Al2B3N3P2 (Cm) | DFT-r2SCAN | hole conductivity effective mass (directional harmonic mean) 0.433 m₀
Ge11Pb5 (P3m1), lattice parameters set to Sn5Ge11 values | DFT-r2SCAN | mean distance to the closest neighbouring atom 2.533 Å | ⟨dNN⟩ (Pb site, 4-fold coordination) 2.637 Å